{"formula": "tetragonal Fe2Mn9Li4GeO16", "sg": "No. 115", "xc": "r2SCAN+U", "bulk modulus [GPa]": 94}
{"formula": "Rh2SiSe5", "sg": "P2/m", "xc": "PET-MAD, harmonic, on a structure that the potential relaxed and DFT didn't", "lowest optical phonon at Γ (negative if imaginary) by a learned potential [cm⁻¹]": 44, "highest phonon at Γ without the LO shift by a learned potential [cm⁻¹]": 427, "lowest phonon among the waves that double the cell (negative if imaginary) by a learned potential [cm⁻¹]": -17, "most imaginary phonon (negative, or 0 if there is none) by a learned potential [cm⁻¹]": -17, "top of the phonon spectrum by a learned potential [cm⁻¹]": 427}
{"formula": "LiCoO2", "sg": "Fd-3m", "xc": "r2SCAN+U", "bulk modulus [GPa]": 176, "measured": "LiCoO2 (R-3m): bulk modulus 149.2 GPa"}
{"formula": "α-Be3N2", "xc": "diffusion Monte Carlo on cohesion (with LDA's fixed nodes, against r2SCAN)", "correction by diffusion Monte Carlo to the cohesive energy [eV per atom]": -0.22}
{"formula": "AgZnBSe3", "sg": "Pc", "xc": "r2SCAN+rVV10", "net magnetic moment [μB per atom]": 0.00}
{"formula": "monoclinic PtSbPS4", "sg": "No. 11", "xc": "r2SCAN+rVV10", "formation energy [eV per atom]": -0.31}
{"formula": "monoclinic CuAsO3", "sg": "No. 12", "xc": "HSE06", "computed band gap [eV]": 1.25}
{"formula": "cubic SrRbCsSi4", "sg": "No. 198", "xc": "r2SCAN", "net magnetic moment [μB per atom]": 0.00}